Simulation summary

We ran r²SCAN+rVV10 on the band of the bend of OH bonded to Si (mixed with the bend of OH bonded to Ru and Si; the higher in wavenumber of 2 such; one mode per cell) at the reacting site after the step O-Ru(C5H5)* + H2O → O-Ru(OH)* + CpH (earlier: RuCp2 binds at O-H and loses Cp as CpH) on hydroxylated (101) face of α-cristobalite SiO2 with 4.9 OH nm⁻² present as single silanols (1.6 nm² supercell) (remark: the product may have lower forms) and found that its share of the named motion in the band is 34 %.